Simulation summary

| crystal | symmetry | system | method | remark | result |
|---|---|---|---|---|---|
| orthorhombic CaZrO3 | Pnma | Nb on Zr's site, in the growth that favours it most | r2SCAN with HSE06 band edges | further charges may be stable | E_f(q = +1, EF = E_VBM) -3.97 eV; E_f(q = 0, EF = E_VBM) 0.64 eV; E_f(q = -1, EF = E_VBM) 5.56 eV; E_f(q = -2, EF = E_VBM) 10.94 eV |
| Ba₂Mg₆RhZn | R-3m, No. 166 | - | DFT-r2SCAN | - | maximum ρλ over the transport axes 30.2 ×10⁻¹⁶ Ω m² |
| Ba₆Sn₂N | P2₁/c, No. 14 | - | DFT-r2SCAN | - | formation energy from the elements -0.7 eV per atom |
| SrTeO₄ | Pbcn, No. 60 | O self-interstitial (Oᵢ), in the growth that favours it most | r2SCAN with HSE06 band edges | further charges may be stable | E_f(q = +1, EF = E_VBM) 0.76 eV |